HfSSe in P3m1, #156, (0001)-plane biaxial strain: +0.5%; PBEsol+SOC; calculated band gap: 0.36 eV
sulvanite-type copper niobium selenide; PBE+D3(BJ)-ATM; lowest q = 0 optical phonon frequency ν<sub>opt</sub> (minus sign if imaginary): 72.00 cm-1; average ε<sub>∞</sub>: 7.968
ordered Sn<sub>0.5</sub>Ge<sub>0.5</sub>S<sub>0.5</sub>Se<sub>1.5</sub> in P3m1, #156; GW (G0W0@PBE); calculated band gap: 0.62 eV
Gd2O3 in Ia-3; PBEsol; highest spin magnetic moment among all atomic sites: 6.786 Bohr magnetons
ordered Ga<sub>0.75</sub>Al<sub>0.25</sub>As<sub>0.5</sub>Sb<sub>0.5</sub> in R3m, #160, (0001)-plane biaxial strain: +1.5%; MACE-MPA-0 (machine-learned potential); mean atomic volume: 27.4 A^3/atom
Cr3MoO12 in Pmm2; r²SCAN; calculated band gap: 0.00 eV
IrAuGe2 in Pmn21; PET-OMAD-S (machine-learned potential); arithmetic mean of the Voigt and Reuss shear moduli: 47.39 GPa; Hill-averaged Young's modulus: 128.6 GPa
Pd<sub>2</sub>Ni<sub>5</sub> in R-3m, #166, FM state; PBEsol (remark: doubtful: the average over energy may be far from the value at the Fermi level itself, and can even change the other way); DOS near E<sub>F</sub> (about ±0.4 eV): 1.503 states/eV per atom
SrHfZn<sub>6</sub>Ge<sub>3</sub> in P-6, #174, (0001)-plane biaxial strain: +1.6%; PBEsol; lattice constant a: 7.592 Å; cell parameter along the c axis: 3.928 Å; calculated density: 7.421 g/cc; mean nearest-neighbor separation: 2.627 Å; d<sub>min</sub>(Zn–first shell): 2.533 Å; d<sub>max</sub> from Zn to its first coordination shell: 3.012 Å
Li<sub>4</sub>NiPdAs<sub>4</sub> in C2/m, #12; PET-OMat-S (machine-learned potential) (remark: without LO-TO splitting); highest phonon wavenumber at q = 0 (without LO–TO splitting): 337 cm-1
Sr<sub>2</sub>PbZrO<sub>6</sub> in Fm-3m, #225; HSE06; calculated band gap: 4.18 eV
Cr<sub>2</sub>F<sub>3</sub>Cl<sub>3</sub>, isolated sheet, in-plane uniaxial ε = +2.4%, ⊥ shortest lattice translation, other dimensions kept constant; PBEsol (remark: doubtful); ionisation energy: 6.24 eV